1. α-Al2O3 in R-3c, Cl on O's site next to Ga on Al's site, charge +2, spin 1/2, about C1 symmetry, nucleus: Cl with 3 Al at 2.14 to 2.27 Å and 1 Ga at 2.33 Å, part of the defect, 2.76 Å from the atom with the most spin: DFT-HSE06 ³⁵Cl NQCC 14.0 MHz, EFG asymmetry (V_xx − V_yy)/V_zz 0.61, atomic spin population (Voronoi partitioning) 0.006 electrons, p-projected spin magnetization within the atom's PAW sphere 0.006 electrons